low-density a-InGaZnO4 (ρ = 5.53 g/cm³), O atom (bonded to 2 In, 1 Ga and 1 Zn; 2.86 Å from the defect) at an O vacancy holding one H (charge +1; as H on metal; the missing O was bonded to 1 In, 1 Ga and 1 Zn; nearest metals Zn at 1.9 Å, In at 2.1 Å, Ga at 2.7 Å, Zn at 3.4 Å and Zn at 3.4 Å) by r2SCAN meta-GGA (remark: not checked against measurements; a learned potential made the glass; includes a lasting rearrangement of the glass; without the cell's charged background, about 0.2 eV higher per unit of positive charge; with the core hole its sign may differ) => O 1s BE shift (initial state only) vs. mean O BE of the defect-free film 0.29 eV, O 1s binding energy shift without final-state effects, relative to the same atom in the absence of the defect 0.01 eV
a-Ga-Zn-O (cation ratio Ga:Zn = 2:1), Zn atom (bonded to 4 O; 2.94 Å from the defect) at interstitial H (charge -1; as a hydroxyl; nearest metals Ga at 2.4 Å, Zn at 2.4 Å, Ga at 2.7 Å, Ga at 2.9 Å and Ga at 2.9 Å) by HSE06 on r²SCAN geometries (remark: such values missed their lab check; a learned potential made the glass; metals trap two of the electrons, and in HSE06 such forms are almost never as stable as charge +1; includes a lasting rearrangement of the glass) => ⁶⁷Zn quadrupole coupling C_Q (eQV_zz/h) 34.0 MHz
orthorhombic HfO2 [Pca2_1], point defect Ta_{Hf}, overall spin moment 0 μB when the defect charge is +1, 1 μB when it is 0 by HSE06 hybrid DFT (remark: such values missed their lab check) => Franck–Condon relaxation energy in charge state +1 after a vertical transition from charge state 0 0.93 eV, S_HR in charge state +1, from the geometry of charge state 0 17, ħΩ (charge +1, +1/0 configuration coordinate) 48 meV, Franck–Condon relaxation energy in charge state 0 after a vertical transition from charge state +1 0.89 eV, S_HR in charge state 0, from the geometry of charge state +1 17, ħΩ (charge 0, +1/0 configuration coordinate) 45 meV
process POCl(g) + e⁻ → PCl(g) + O⁺(g) + 2e⁻ by PBE0-D3(BJ)//ωB97X-D3(BJ) (remark: not checked against measurements) => thermodynamic threshold (T = 0 K) 20.10 eV
acid hydrolysis of the Si–O bond in the SiO2 cluster model Si(OH)3-OSi(OH)3 by aqueous H3O⁺, 1 further explicit water, etchant at 1 mol/L, associative path by LC-ωPBE-D3(BJ)/SMD//B3LYP-D4 (remark: this method missed its lab check; with so few waters the separated reactants lie too high, so the etchant seems too reactive) => free energy of activation ΔG_act (25 °C, max. rise from reactants or any prior minimum) 85.9 kJ mol⁻¹, per-bond log10 TST rate (rate in s⁻¹) for 1 M etchant at T = 25 °C -2.3
HF adsorbed on the clean anatase TiO2(001) surface, coverage 0.78 per nm², reacted: split into F (on Ti) and H (on O), 1 F-H bond opened by HSE06-D3//r²SCAN+rVV10 (remark: not checked against measurements; the real surface's reconstruction is left out) => reactive adsorption energy E_ads vs. gas-phase adsorbate (more negative = stronger binding) -2.69 eV
gas-phase oxidative-addition pathway from IrCl(CO)2 + HCl to IrHCl2(CO)2 by CCSD(T)//ωB97X-D3(BJ) (remark: the same calculation in ωB97M-V missed its lab check on transition metals' reaction enthalpies) => 298 K reaction enthalpy -87.6 kJ mol⁻¹
Ge–Si bond oxidation in GeH(SiH3)(OH)-SiH3 (SiGe cluster model) by aqueous H2O2, explicit solvation by 3 extra waters, 1 molar etchant, oxidation in more than one elementary step by r²SCAN-D4/SMD//B3LYP-D4 (remark: this method missed its lab check; the change with temperature is unreliable; ωB97M-V's barriers for Ge and SiGe are far above those from measured etch rates) => per-bond log10 TST rate (rate in s⁻¹) for 1 M etchant at T = 80 °C 1.1
capacitor at V = 0 (film: wurtzite Ga0.67Sc0.33N (0001), both electrodes: TiN (111) with N termination), 8-cation-layer film, minority cations ordered in zigzag chains, NaCl-type TiN electrodes strained to the film's lattice, monodomain, sharp interfaces by HSE06 band edges on the r²SCAN+rVV10 line-up (remark: this method missed its lab check) => Schottky barrier for electrons Φ_Bn (P away from the contact) 3.19 eV, electron barrier height for polarization directed toward the interface 2.58 eV, hole barrier height for polarization directed away from the interface 1.09 eV, hole barrier Φ_h at the interface with positive bound polarization charge 1.70 eV
bare Co(0001) slab, C atom (in C3H7ClSi; bonded to 3 H and C) of reacted Si(nPr)Cl3 (split into C3H7ClSi (on Co) and 2 × Cl (on Co)), coverage 1.19 × 10¹⁴ cm⁻² by r²SCAN+rVV10 (remark: other products may be lower) => carbon–hydrogen bond length 1.09 angstrom, d(C–C) 1.52 angstrom, height along the surface normal, measured from the adsorbate-free slab's topmost heavy atom 5.6 angstrom
diamond cubic Si, As_{Si}–N_{i} center, most favourable atomic arrangement for each defect charge by HSE06 hybrid DFT => Ω_rel at q = 0 10.5 Å³, min. slope of formation energy vs. (001) biaxial tensile strain across orientational variants of the defect, charge 0 -111 meV/%, maximum dE_f/dε over defect orientations for biaxial tensile strain in the (001) plane, charge state 0 -20 meV/%, lowest slope of formation energy vs. tensile strain among defect orientations, uniaxial stress along [110], charge 0 -98 meV/%, highest slope of formation energy vs. tensile strain among defect orientations, uniaxial stress along [110], charge 0 14 meV/%
the reaction Ru(PhEt)(chd)* + O* → Ru(chd)* + cyclo[C(CH2CH3)(O)CHCHCHCHCH]* on Ru(0001), PhEt: ethylbenzene, chd: 1,3-cyclohexadiene by RPBE//rev-vdW-DF2 (remark: the path may rise further; only an estimate, as no saddle converged) => reaction barrier referenced to the separately adsorbed reactants 2.15 eV
reaction Rh(acac)* + H* → Rh* + Hacac* on Si-terminated MnP-type RhSi(011) (axes b < a < c), Hacac: acetylacetone (enol), acac: acetylacetonate by rev-vdW-DF2 (remark: this method missed its lab check; the saddle is only one stage's, and another may be higher; the barrier may be far too high, as the path may not begin at the reactant's lowest pose; DFT didn't follow the whole path) => reaction barrier referenced to the separately adsorbed reactants 1.82 eV
vitreous Al2O3, reaction Al-O + H2O → Al-OH + H-O of one molecule with one Al-O bond, for one representative 1.78 Å Al–O bond, attacked Al coordinated by 5 O, leaving O by 3 Al, at 129° and 136° to the breaking bond by r²SCAN+rVV10 (remark: a learned potential made the glass; other bonds change too; rough, as the saddle's unstable mode wasn't resolved; the attacked bond doesn't fully break; a higher saddle may lie on the way) => zero-point energy correction to the transition-state energy relative to the free gas and the empty glass 0.07 eV
the aqueous cleavage of the Si-H bond of SiH2(GeH3)-H (a cluster model of SiGe) by water, 3 further explicit waters, in pure water, direct path with no adduct by ωB97M-V/SMD//B3LYP-D4 (remark: this method missed its lab check) => gas-phase electronic energy component of the Gibbs free energy of activation at 25 °C 127.6 kJ mol⁻¹, continuum solvation contribution to the Gibbs energy of activation at 25 °C -37.0 kJ mol⁻¹, ΔZPE term of the free-energy barrier ΔG‡ at 25 °C -3.5 kJ mol⁻¹, thermal contribution to the activation enthalpy (excluding zero-point energy) at 25 °C -4.0 kJ mol⁻¹, entropy correction (-TΔS) to the Gibbs activation energy at 25 °C 47.4 kJ mol⁻¹
cubic Rh [Fm-3m], Ga_{Rh}–V_{Rh} center, most stable configuration on the diffusion path by r2SCAN meta-GGA (remark: the same calculation in PBEsol missed its lab check) => relaxation volume -4.5 Å³
the reaction CHCCHCHCC* → CHCCH* + CHCC* on Si-terminated PtSi(011) (axes b < a < c) by harmonic transition-state theory on optB88-vdW//rev-vdW-DF2 (remark: the same calculation in rev-vdW-DF2 missed its lab check on barriers) => log10 of the rate constant of the forward reaction in s⁻¹ at 200 °C -9.9, log10 of the rate constant of the forward reaction in s⁻¹ at 300 °C -5.9, log10 of the rate constant of the forward reaction in s⁻¹ at 400 °C -3.0, log10 of the reverse rate coefficient in s⁻¹ per surface site at 300 °C, for unit coverages of the reacting species 0.4
vitreous Ta2O5, one He atom, passing through a ring of 5 Ta and 5 O at one periodic cell's bottleneck, centred 1.8 Å from the nearest atom of the undisturbed structure, closest contact 2.06 Å between He of the gas and O of the glass by PBE0-D3(BJ) on r²SCAN+rVV10 geometries (remark: not checked against measurements; a learned potential made the glass; the barrier is only a lower bound for its path) => bottleneck energy of the easiest permeation path through the glass, relative to the permeant in vacuum 1.12 eV, bottleneck energy of the easiest diffusion path through the glass, relative to the most stable site 1.08 eV
vitreous Sc2O3, reaction Sc-O + H2O → Sc-OH + H-O of one molecule with one Sc-O bond, for a single typical 2.14 Å bond, target Sc 6-fold coordinated by O, leaving O 4-fold by Sc at 97°, 98° and 118° to the bond by rev-vdW-DF2 on r²SCAN+rVV10 geometries (remark: barely checked against measurements; a learned potential made the glass; other bonds change too; probably about 0.2 eV too low, to judge by coupled cluster on molecules; the search is unsure in glasses with a metal; the attacked bond doesn't fully break) => ΔE‡ (relative to the separated gas molecule and glass) 1.77 eV, activation energy relative to the molecule's lowest-energy state next to the bond 0.20 eV
triclinic HfZrO4 [P-1], point defect Ta_{i}, atomically ordered alloy, growth limit most favourable to defect formation, tantalum chemical potential of 0 eV measured from the element by r²SCAN with HSE06 band edges (remark: a lower state may be missing; an unsure finite-size correction; not checked against measurements) => formation energy (charge +5, Fermi level at VBM) -10.97 eV, formation energy (charge +4, Fermi level at VBM) -8.85 eV, defect formation energy with E_F halfway between the VBM and CBM 1.91 eV
clean Ru(0001) surface versus an a-SiO2 surface with 4.1 OH groups per nm², initial uptake of bis(2,4-dimethylpentadienyl)ruthenium with no inhibitor, under 10 Pa of precursor by transition-state theory on optB88-vdW//r²SCAN+rVV10 (no better than guessing on published processes) (remark: r2SCAN+rVV10 missed its lab check on sticking probabilities; first steps on ideal surfaces, not a film's selectivity; one patch of a glass that a learned potential made; the slab has a lower form; this approach missed its lab check on selectivity; uptake on Ru(0001) may be too high; uptake on SiO2 is rough) => log10 of the Ru(0001)/SiO2 uptake rate ratio at 250 °C 4.6, log10 of the Ru(0001)/SiO2 uptake rate ratio at 350 °C 4.3
ligand exchange between WF6 and SiH3N(CH3)2 to give W(N(CH3)2)F5 and SiH3F in the gas phase by ωB97X-D3(BJ) => r(W–N) for the bond formed in the first product 1.91 angstrom, Mayer bond order of the first product's new tungsten–nitrogen bond 1.33, Hirshfeld charge of W in the first product 0.89 e, distance between the newly bonded Si and F atoms in the second product 1.61 angstrom, Mayer bond index for the Si-F bond formed in the second product 1.06, Hirshfeld charge of the silicon atom in the second product 0.43 e
homogeneous gas reaction in which Ni(CH2CHCH2)2 and AlCl3 swap ligands to yield Ni(CH2CHCH2)Cl and Al(CH2CHCH2)Cl2 by transition-state theory with Eckart tunneling on ωB97M-V//ωB97X-D3(BJ) (remark: not checked against measurements; in ωB97M-V at 300 °C it's limited by the products' separation, so only an upper bound; a lower saddle may exist; overstated, as the saddle lies below the reactants) => decadic logarithm of the reaction rate constant in cm³ per molecule per second at 100 °C in the high-pressure limit -22.4, decadic logarithm of the reaction rate constant in cm³ per molecule per second at 200 °C in the high-pressure limit -19.1, decadic logarithm of the reaction rate constant in cm³ per molecule per second at 300 °C in the high-pressure limit -17.1, decadic logarithm of the reaction rate constant in cm³ per molecule per second at 400 °C in the high-pressure limit -15.6
gas-phase dissociative ionization e⁻ + GaCl(OEt) → Ga(OEt)⁺ + Cl + 2 e⁻ by B2GP-PLYP-D3(BJ)//ωB97X-D3(BJ) (remark: not checked against measurements) => thermodynamic threshold (T = 0 K) 11.11 eV